DFT results

[DFT (r2SCAN)] LaSi2 (I41/amd), silicon self-interstitial (remark: not checked against measurements; a lower path may exist): migration volume in the basal plane = 10.8 Å^3, in-plane attempt frequency ν* (Vineyard), basal plane = 8.4 THz, absolute value of the imaginary vibrational frequency at the transition state for diffusion within the basal plane = 1.3 THz